First-principles data

formula	space group	case	theory	remark	result	measured
(10-10)-oriented NdNiAl surface	P-62m, No. 189	non-spin-polarized	r²SCAN	-	γ_surf 1.36 J m⁻²	-
Y2Se3	C2/m	-	r²SCAN	-	modulus of rigidity 30 GPa; tensile modulus 73 GPa	-
Sc5Ta2C6Br	R-3m, No. 166	-	r²SCAN	-	magnetic moment 0.00 Bohr magnetons per atom	-
Na3Mg2NbO6	C2/m, No. 12	neutral V_Nb defect, niobium chemical potential at its upper limit	PBEsol	-	formation enthalpy 15.67 eV	-
(11-20)-oriented YPt2B surface	P6_222, No. 180	-	r²SCAN	-	workfunction 3.96 eV	-
Zr7Sn2N6	P-3m1, No. 164	-	r²SCAN	-	atomic volume 14.8 Å³ per atom	-
Hf3ZrO	Cm, No. 8	-	r²SCAN	-	modulus of rigidity 64 GPa; tensile modulus 166 GPa	-
Sr(VO)2(AsO4)2	P2_12_12_1, No. 19	-	r2SCAN+U	the magnetic order is undecided	magnetic moment 0.00 Bohr magnetons per atom	-
ε-Bi2O3	-	-	PBEsol	-	formation enthalpy -1.23 eV/atom	Bi2O3 (P21/c): formation enthalpy = -573.9 kJ/mol
TcSb	P2_13, No. 198	-	r²SCAN	-	modulus of rigidity 39 GPa; tensile modulus 106 GPa	-
CuV2O5	P-1, No. 2	-	r²SCAN	the magnetic order is undecided	largest local moment 0.57 μ_B; magnetization 0.13 T	-
Ba31O30(OH)Br	C2, No. 5	-	r²SCAN	-	atomic volume 21.5 Å³ per atom	-
Sc2NbN3	I4/mmm, No. 139	-	LAK	-	formation enthalpy -1.74 eV/atom	-
HfV2O6	C2/m, No. 12	-	HSE06	-	formation enthalpy -2.93 eV/atom	-
ZrRe24Ga4	I-43m	-	r²SCAN	-	magnetic moment 0.00 Bohr magnetons per atom	-
Zr6O2N	P-31m, No. 162	-	r²SCAN	-	formation enthalpy -1.77 eV/atom	-
ScOI	C2/m, No. 12	-	HSE06	-	atomic volume 24.3 Å³ per atom	-
In8Ga7Al16RhO48	P2, No. 3	-	HSE06	-	formation enthalpy -2.33 eV/atom	-
Li2CuSbS4	I-42m, No. 121	-	r²SCAN	-	bulk modulus B0 45 GPa	-
LiCl·H2O	Cmcm, No. 63	-	r2SCAN+rVV10	-	atomic volume 12.8 Å³ per atom	-
Ga4O5F2	C2/m, No. 12	-	rev-vdW-DF2	-	atomic volume 10.9 Å³ per atom	-
MgAgAs-type ScAuSn	-	-	r²SCAN	-	modulus of rigidity 51 GPa; tensile modulus 131 GPa	-
BaYCuTe2Se	Cmcm, No. 63	-	HSE06	-	calculated VBM–CBM gap 1.27 eV	-
Ga2N	Cm, No. 8	-	r²SCAN	-	atomic volume 14.0 Å³ per atom	-